Calculated properties

crystal  symmetry  case  method  remark  result
AgNi2GaF8  Cmmm, no. 65  neutral gallium-on-nickel antisite, 24 atoms/cell  GGA-PBEsol  -  net spin magnetisation per cell 5.031 μB; maximum spin magnetic moment on a single atom 1.543 μB
CoCuAl2  Fm-3m  (110) surface, 8.2 Å film  GGA-PBEsol  -  surface energy γ 1.6 J/m^2
W2N3  Cm  Mo substituting for W (site 1 of 3), 1 in 12  PET-OMat-S (machine-learned potential)  -  substitution energy -0.1 eV
TiTaW2  F-43m, no. 216  neutral tungsten monovacancy (next to 4 Ti and 4 W), supercell size: 32 atoms, reference: pure elements  r²SCAN  -  defect formation enthalpy ΔHf 3.7 eV
Sc7NiI12  R-3, no. 148  neutral iodine monovacancy (site 1 of 2), 40 atoms/cell  HSE  -  net spin magnetisation per cell 3 μB; maximum spin magnetic moment on a single atom 0.766 μB
Sr6AgMg  Fmmm, no. 69  -  optPBE-vdW  -  density of states within about 0.4 eV of the Fermi energy 1.076 states/eV per atom
SrPtWO6  P312, no. 149  neutral interstitial fluorine atom, 27 atoms/cell  r²SCAN  doubtful  computed widest band gap in the vicinity of the Fermi level 1.592 eV
TiMn2Ga5  I4/mmm  -  r²SCAN  -  polycrystalline shear wave velocity 3.171 km s⁻¹; elastic-constant Debye temperature TD 427.2 K
Pb3CdSeTe3  Amm2, no. 38  (010)-oriented surface, slab thickness = 8.8 Å  GGA-PBEsol  -  electron affinity 3.8 eV
ZrTa2Al4  I4/mmm, no. 139  (101)-oriented surface, slab thickness = 8.4 Å  HSE  -  work function Φ 4.5 eV
Rh3Si  I4/mcm, no. 140  (101)-oriented surface, slab thickness = 10.8 Å  GGA-PBEsol  -  surface energy γ 2.3 J/m^2
Nb3AlC2N2  P3m1  -  rev-vdW-DF2  -  density of states within about 0.4 eV of the Fermi energy 0.503 states/eV per atom
CaYIr2Ga  Imm2, no. 44  (100)-oriented surface, slab thickness = 10.1 Å  r2SCAN+D3(BJ)  -  density of states within about 0.2 eV of the Fermi energy 0.447 states/eV per atom
Sr2Ni3RuGe4  C222, no. 21  -  HSE  -  mean atomic volume 18 Å3/atom
ZrMnGe  Pnma, no. 62  (010)-oriented surface, slab thickness = 5.6 Å  r²SCAN  -  density of states within about 0.2 eV of the Fermi energy 0.680 states/eV per atom; DOS spin polarization near EF 5.03 %; maximum spin magnetic moment on a single atom 3.760 μB
YBiV2O8  I-4m2  -  r²SCAN  -  mean atomic volume 14 Å3/atom
Pb5SnS3Se3  P3m1, no. 156  -  HSE  doubtful: it includes the strain energy of another functional's geometry  formation energy -0.5 eV/atom
vanadium(II) selenide  Cmcm, no. 63  molybdenum replacing vanadium, 1 in every 16 substituted  GGA-PBEsol  -  net spin magnetisation per cell 1 μB; maximum spin magnetic moment on a single atom 2.083 μB
Ag2Cu2TiS4  I-42m, no. 121  hafnium replacing titanium, 1 in every 4 substituted  HSE  -  computed widest band gap in the vicinity of the Fermi level 2.586 eV; computed E_gap (HOMO-LUMO) 2.586 eV
Ag12InAl3  P4/mmm, no. 123  neutral interstitial nitrogen atom, 32 atoms/cell  HSE  -  density of states within about 0.4 eV of the Fermi energy 0.251 states/eV per atom
Ca2Ga2O5  Ima2, no. 46  cadmium replacing gallium (4-fold site), 25% Cd-doped  PBE0-1/3  doubtful  net spin magnetisation per cell 1 μB
K3F2Br  Immm, no. 71  (010)-oriented surface, slab thickness = 13.1 Å  r²SCAN  -  electron affinity 0.8 eV
AgCu2Al2In2  Amm2, no. 38  -  PET-OMat-S (machine-learned potential)  -  maximum zone-centre vibrational frequency of the computational cell 246.7 cm-1
Ti5Pt3Ni2Ge5  C2  neutral Ti vacancy (site 2 of 3), 30-atom cell, from the pure elements  PET-OMat-S (machine-learned potential)  -  defect formation enthalpy ΔHf 3.7 eV